Simulation summary

With SCAN, we obtain for PbHgSe2 [R-3m] an average DOS within approximately ±0.2 eV of the Fermi level of 0.187 states/eV per atom and a Fermi-surface average of vF of 4.307 10⁵ m/s. With r2SCAN, we obtain for CuScGaTe4 [P222] an average DOS within approximately ±0.2 eV of the Fermi level of 0.629 states/eV per atom. With HSE06, we obtain for rock-salt InAs [Fm-3m] (at 1 GPa) an average DOS within approximately ±0.2 eV of the Fermi level of 0.453 states/eV per atom and a Fermi-surface average of vF of 9.706 10⁵ m/s. Calculations on Mn4Co2PbSi [P-4m2] with PBEsol (remark: doubtful) yield an average DOS within approximately ±0.2 eV of the Fermi level of 0.735 states/eV per atom, a degree of spin polarisation around EF of 47.14 % and a maximum site-projected spin moment of 2.987 μ_B. With PBEsol, we obtain for Al3Se2 [R-3m] an average DOS within approximately ±0.2 eV of the Fermi level of 0.307 states/eV per atom. With PBEsol, we obtain for cubic perovskite strontium ferrate(IV) [Pm-3m] ((111) in-plane biaxial strain of +2%) an average DOS within approximately ±0.2 eV of the Fermi level of 0.228 states/eV per atom, a degree of spin polarisation around EF of -28.36 %, a maximum site-projected spin moment of 2.805 μ_B, an elastic strain energy of 9.090 meV/atom and a half-trace of the in-plane stress tensor (compression negative) of 6.777 GPa. When unstrained SrFeO3 (perovskite, Pm-3m) is measured, the ordered moment is 2.7 μB (for Fe, 77 K, helical spin structure). With SCAN, we obtain for Ru2CuAl3 [P4/mmm] an average DOS within approximately ±0.2 eV of the Fermi level of 0.279 states/eV per atom. Calculations on W2CoAg [Pmm2] with vdW-DF yield an average DOS within approximately ±0.2 eV of the Fermi level of 0.836 states/eV per atom and a Fermi-surface average of vF of 3.264 10⁵ m/s. Calculations on MoPt [Pmma] (+3% biaxial strain in the (001) plane, other dimensions held) with r²SCAN+rVV10 yield an average DOS within approximately ±0.2 eV of the Fermi level of 0.756 states/eV per atom and a Fermi-surface average of vF of 3.587 10⁵ m/s. Calculations on Hf4RuAg3 [P4/mmm] with r2SCAN yield an average DOS within approximately ±0.2 eV of the Fermi level of 0.843 states/eV per atom. With optB86b-vdW, we obtain for Ru7Co [Fm-3m] an average DOS within approximately ±0.2 eV of the Fermi level of 1.081 states/eV per atom. With HSE06, we obtain for ScSnH5 [Immm] an average DOS within approximately ±0.2 eV of the Fermi level of 0.094 states/eV per atom. Calculations on Co2Pt4Ni3 [C2/m] with PBEsol yield an average DOS within approximately ±0.2 eV of the Fermi level of 1.154 states/eV per atom, a degree of spin polarisation around EF of -53.55 % and a maximum site-projected spin moment of 1.904 μ_B. Calculations on Ni5InSn2 [R3m] (P = 2 GPa) with LAK yield an average DOS within approximately ±0.2 eV of the Fermi level of 0.577 states/eV per atom. Calculations on Zr2IrRu3 [R-3m] ((0001) in-plane biaxial strain of +1.5%) with SCAN (remark: doubtful: the average over energy may be far from the value at the Fermi level itself, and can even change the other way) yield an average DOS within approximately ±0.2 eV of the Fermi level of 1.129 states/eV per atom. With TM, we obtain for CaPdPO6 [P312] (lattice fixed to that of BaPdPO6) (remark: doubtful: the average over energy may be far from the value at the Fermi level itself, and can even change the other way) an average DOS within approximately ±0.2 eV of the Fermi level of 0.643 states/eV per atom.